{"formula": "wurtzite GaN", "case": "Sc-for-Ga substitution adjacent to a N self-interstitial (Sc_Ga–N_i), charge 0, spin 1/2, about C1 symmetry, nucleus: Ga with 4 N at 1.91 to 1.95 Å, 2.54 Å from the atom with the most spin", "xc": "r2SCAN on HSE06 geometries", "quadrupole coupling eQVzz/h of ⁶⁹Ga [MHz]": 30.5, "net spin on the atom (in its Voronoi cell) [electrons]": 0.030}